{"compound": "Rb3LaDy2Te6", "space_group": "C2/m", "method": "r²SCAN+rVV10", "electron density of states mass [m_e]": 1.4, "effective density of conduction states at 300 K [per cm³]": 4e+19, "distance to the next conduction band [eV]": 0.17, "hole mass [m_e]": 0.61, "hole density of states mass [m_e]": 1.1, "effective density of valence states at 300 K [per cm³]": 3.1e+19}
{"compound": "triclinic Bi14Br16Pd", "space_group": "P-1, triclinic", "method": "r²SCAN+rVV10", "electron density of states mass [m_e]": 4.5, "effective density of conduction states at 300 K [per cm³]": 2.4e+20, "distance to the next conduction band [eV]": 0.00, "hole mass [m_e]": 1.7, "hole density of states mass [m_e]": 2.9, "effective density of valence states at 300 K [per cm³]": 1.2e+20}
{"compound": "langasite-type Ba3Co3O14P2Te", "method": "r²SCAN+U", "electron density of states mass [m_e]": 0.59, "effective density of conduction states at 300 K [per cm³]": 1.1e+19, "distance to the next conduction band of its spin [eV]": 0.17, "hole density of states mass [m_e]": 16, "effective density of valence states at 300 K [per cm³]": 1.6e+21, "distance to the next valence band of its spin [eV]": 0.00}
{"compound": "monoclinic O13Rb2Ti6", "space_group": "C2/m, monoclinic", "method": "r²SCAN", "electron density of states mass [m_e]": 6.3, "effective density of conduction states at 300 K [per cm³]": 4e+20, "distance to the next conduction band [eV]": 0.01, "hole mass [m_e]": 6.7, "hole density of states mass [m_e]": 8.2, "effective density of valence states at 300 K [per cm³]": 5.9e+20}
{"compound": "LaUO2(CN2)", "space_group": "Cm", "method": "r²SCAN", "electron density of states mass [m_e]": 5.4, "effective density of conduction states at 300 K [per cm³]": 3.1e+20, "distance to the next conduction band of its spin [eV]": 0.10, "hole mass [m_e]": 19, "hole density of states mass [m_e]": 16, "effective density of valence states at 300 K [per cm³]": 1.6e+21}
{"compound": "Sr2AcSbO6", "space_group": "P21/c", "method": "r²SCAN", "electron density of states mass [m_e]": 0.40, "effective density of conduction states at 300 K [per cm³]": 6.3e+18, "distance to the next conduction band [eV]": 0.25, "hole mass [m_e]": 2.3, "hole density of states mass [m_e]": 2.7, "effective density of valence states at 300 K [per cm³]": 1.1e+20}
{"compound": "orthorhombic F8LaSr2", "space_group": "Immm, orthorhombic", "method": "r²SCAN", "electron density of states mass [m_e]": 9.0, "effective density of conduction states at 300 K [per cm³]": 6.8e+20, "hole mass [m_e]": 8.0, "hole density of states mass [m_e]": 6.4, "effective density of valence states at 300 K [per cm³]": 4.1e+20, "distance to the next valence band of its spin [eV]": 0.00}
{"compound": "orthorhombic Bi2Fe2Ga2O9", "space_group": "Pbam, orthorhombic", "method": "r²SCAN+U", "electron density of states mass [m_e]": 7.1, "effective density of conduction states at 300 K [per cm³]": 4.7e+20, "distance to the next conduction band of its spin [eV]": 0.16, "hole mass [m_e]": 2.0, "hole density of states mass [m_e]": 7.2, "effective density of valence states at 300 K [per cm³]": 4.8e+20}
{"compound": "monoclinic Cl5NaNp", "space_group": "C2/c, monoclinic", "method": "r²SCAN+rVV10", "electron density of states mass [m_e]": 8.6, "effective density of conduction states at 300 K [per cm³]": 6.3e+20, "distance to the next conduction band of its spin [eV]": 0.04, "distance to the conduction bottom of the other spin [eV]": 0.66, "hole mass [m_e]": 15, "hole density of states mass [m_e]": 8.2}
{"compound": "Sc2(CN2)3", "space_group": "R-3c", "method": "r²SCAN", "electron density of states mass [m_e]": 8.7, "effective density of conduction states at 300 K [per cm³]": 6.4e+20, "distance to the next conduction band [eV]": 0.00, "hole mass [m_e]": 2.5, "hole density of states mass [m_e]": 14, "effective density of valence states at 300 K [per cm³]": 1.3e+21}
{"compound": "LiAgPbBr4", "space_group": "Imma", "method": "r²SCAN+rVV10", "electron density of states mass [m_e]": 1.2, "effective density of conduction states at 300 K [per cm³]": 3.2e+19, "distance to the next conduction band [eV]": 0.14, "hole mass [m_e]": 2.7, "hole density of states mass [m_e]": 5.5, "effective density of valence states at 300 K [per cm³]": 3.3e+20}
{"compound": "rhombohedral F12Fr2Ga3Na", "space_group": "R-3m, rhombohedral", "method": "r²SCAN", "electron density of states mass [m_e]": 0.48, "effective density of conduction states at 300 K [per cm³]": 8.4e+18, "distance to the next conduction band [eV]": 3.31, "hole mass [m_e]": 16, "hole density of states mass [m_e]": 25, "effective density of valence states at 300 K [per cm³]": 3e+21}
{"compound": "triclinic FFeLi7O5", "space_group": "P1, triclinic", "method": "r²SCAN+U", "electron density of states mass [m_e]": 8.7, "effective density of conduction states at 300 K [per cm³]": 6.5e+20, "distance to the next conduction band of its spin [eV]": 1.79, "distance to the conduction bottom of the other spin [eV]": 0.01, "hole mass [m_e]": 7.3, "hole density of states mass [m_e]": 5.2}
{"compound": "orthorhombic CuInSb2Se5", "space_group": "Cmc2_1, orthorhombic", "method": "r²SCAN+rVV10", "electron density of states mass [m_e]": 0.24, "effective density of conduction states at 300 K [per cm³]": 2.9e+18, "distance to the next conduction band [eV]": 0.36, "hole mass [m_e]": 0.76, "hole density of states mass [m_e]": 1.7, "effective density of valence states at 300 K [per cm³]": 5.4e+19}
{"compound": "trigonal Ac3CrGa2O9", "space_group": "P-3m1, trigonal", "method": "r²SCAN+U", "electron density of states mass [m_e]": 1.0, "effective density of conduction states at 300 K [per cm³]": 2.5e+19, "distance to the next conduction band of its spin [eV]": 0.33, "hole mass [m_e]": 4.7, "hole density of states mass [m_e]": 5.6, "effective density of valence states at 300 K [per cm³]": 3.3e+20}
{"compound": "orthorhombic BaLa2N4Ti", "space_group": "Cmcm, orthorhombic", "method": "r²SCAN", "electron density of states mass [m_e]": 0.62, "effective density of conduction states at 300 K [per cm³]": 1.2e+19, "distance to the next conduction band [eV]": 0.43, "hole mass [m_e]": 3.2, "hole density of states mass [m_e]": 5.1, "effective density of valence states at 300 K [per cm³]": 2.9e+20}